1. the reaction HfCp(NH)* → Hf(Cp)* + NH* on Hf/N-terminated HfN(100): RPBE//rev-vdW-DF2 activation barrier from the adsorbed reactant 2.12 eV
2. AlH3Cl on the mixed aluminum/ruthenium-terminated RuAl (110) surface: RPBE//rev-vdW-DF2 (remark: the same calculation in rev-vdW-DF2 missed its lab check) formation energy (against Al(s), HCl(g) and H2(g)) -2.93 eV
3. Bi at the coincidence interface of Cu(111) with Si-terminated 3C-SiC(111), one solute atom per 0.72 nm², matched at 13:9 surface cells, rotated by 13.9°, SiC strained by -1.4% and -1.4%: r2SCAN meta-GGA (remark: not checked against measurements; an idealized interface, with no sites tried inside the SiC) segregation energy from a substitutional site in bulk Cu (negative if bound) (most stable site) -0.65 eV
4. RhSi (Pnma, #62), Ag incorporated on the Si sublattice, rich limits from the elemental reference phases or the onset of spontaneous vacancy formation, neglecting secondary compound phases: optB86b-vdW on r2SCAN geometries (remark: not checked against measurements) solution energy (Rh-rich, Ag from bulk Ag) 1.70 eV, solution energy (Si-rich, Ag from bulk Ag) 3.27 eV
5. restructured form of amorphous SiO2 with F, one impact of a neutral 35 eV Ar atom, incident along the normal, aimed at a point 0.1 Å from the highest atom, which is F, on a line that passes 0.10 Å from F 0.8 Å above the top and 1.02 Å from Si 0.4 Å below the top, slab at 0 K: r2SCAN+rVV10 on r2SCAN geometries (remark: not checked against measurements; a longer run might end differently; the slab is thin for this impact; one trajectory, not a mean; a learned potential made the glass) lasting energy change (of the relaxed slab and whatever left it, at rest, over the untouched slab and the free projectile) 4.67 eV
6. wurtzite CdSe (P6₃mc) containing 1.1×10²¹ cm⁻³ of Br on the Se site (6.25% substitution), neutral dopant superlattice, r2SCAN+rVV10 cell parameters of the undoped host: r2SCAN meta-GGA (remark: not checked against measurements) mean linear lattice strain if the cell were freed 0.607 %, lattice strain along c if the cell were freed 0.755 %, lattice strain perpendicular to c if the cell were freed 0.533 %, linear lattice strain per dopant density 5.52 Å³, computed change in the band gap from the dopants' lattice strain alone -0.048 eV
7. amorphous In-Ga-Zn oxide (In:Ga:Zn = 1:2:1), O atom (bonded to 2 Ga and 1 Zn; to 2 Ga and 2 Zn without the defect; 3.15 Å from the defect) at an O vacancy (charge +2; the missing O was bonded to 2 Ga and 1 Zn; nearest metals Ga at 2.5 Å, Zn at 2.7 Å, Ga at 2.7 Å, Ga at 2.9 Å and Ga at 3.1 Å): LAK on r2SCAN geometries (remark: such values missed their lab check; a learned potential made the glass) quadrupole coupling C_Q of ¹⁷O 4.28 MHz
8. rutile GeO2 (P42/mnm), As on Ge's site, net spin 1 μB at charge 0 and 0 μB at charge -1: DD-r2SCAN (remark: one charge is never the lowest (negative U); such values missed their lab check) emission width at 0 K (hole capture at charge -1) 0.69 eV